Calculated properties

[r²SCAN] Heusler AlCo2Nb: volumetric mass density = 7.56 g/cm^3, energy relative to competing phases = -123 meV per atom, cohesive energy E_c = 5.31 eV per atom, density of states at the Fermi level = 0.20 per eV per atom
[r²SCAN] CaFe2As2 in I4/mmm: volumetric mass density = 5.39 g/cm^3, energy relative to competing phases = 7 meV per atom, cohesive energy E_c = 4.01 eV per atom, density of states at the Fermi level = 0.11 per eV per atom
[r²SCAN] Ba3Mo2O8 in C2/c: volumetric mass density = 5.45 g/cm^3, energy relative to competing phases = 79 meV per atom, cohesive energy E_c = 5.76 eV per atom
[r²SCAN] GdNi4Si in Cmmm: volumetric mass density = 8.66 g/cm^3, energy relative to competing phases = -52 meV per atom, cohesive energy E_c = 5.11 eV per atom, density of states at the Fermi level = 0.60 per eV per atom